First-principles data

La2Y2Ge2O (I4/mmm) | DFT-PBEsol | heat of formation -1.47 eV per atom
WMo3ReS10 (Cm) | rev-vdW-DF2 (remark: doubtful: it includes the strain energy of another functional's geometry) | heat of formation -0.96 eV per atom
Ba3ZrRu2O9 (P63/mmc) | DFT-HSE06 (remark: doubtful: the run may have ended in a false, metastable or unconverged electronic or spin state) | heat of formation -2.33 eV per atom
ordered Ta2Se1.5S1.5 (Pm) | DFT (LDA) (remark: doubtful: it includes the strain energy of another functional's geometry) | heat of formation -1.00 eV per atom
Mg4Zr4PdAu3In4 (P-43m) | PET-OMat-S (machine-learned potential) | heat of formation -0.37 eV per atom
CdZn2S3 (Cmc21) | MACE-MPA-0 (machine-learned potential) | heat of formation -0.75 eV per atom
NbW6CN6 (P3m1) | optB86b-vdW (remark: doubtful: it includes the strain energy of another functional's geometry) | heat of formation -0.46 eV per atom
Sr2Rh4ZnSn3 (P-4m2) | PET-OMat-S (machine-learned potential) | heat of formation -0.59 eV per atom